Ta2Mo3(110) surface (space group I4/mmm) by r²SCAN (remark: on (110), O next to Mo and Ta, H to Mo) -> barrier to splitting adsorbed H2O in r2SCAN 0.32 eV, transition-state energy for splitting H2O in r2SCAN -0.357 eV
Sc2Zr2N3(31-1) surface (space group C2/m) by r²SCAN (remark: on (31−1), O next to Zr, H to Sc and Zr) -> barrier to splitting adsorbed H2O in r2SCAN 0.23 eV, transition-state energy for splitting H2O in r2SCAN -0.518 eV
α2-Ti3Al(0001) surface by r²SCAN (remark: on (0001), next to Ti) -> barrier to splitting adsorbed H2O in r2SCAN 0.08 eV, transition-state energy for splitting H2O in r2SCAN -0.869 eV
Hf3Co8Ga(0001) surface (space group R3m) by r²SCAN (remark: on the Ga side of (0001), O next to Hf, H to Co and Hf) -> barrier to splitting adsorbed H2O in r2SCAN 0.65 eV, transition-state energy for splitting H2O in r2SCAN -0.123 eV